DFT results

Task: estimate the DFT-r2SCAN result for ZrVO3(PO4) [R-3].
Answer: electronic contribution to the dielectric constant 3.42, min. optical phonon freq. 29 cm⁻¹, highest Γ-point phonon frequency including LO–TO splitting 1228 cm⁻¹, largest principal component of the Born dynamical charge on zirconium 7.57 e and greatest of the three principal refractive indices 1.85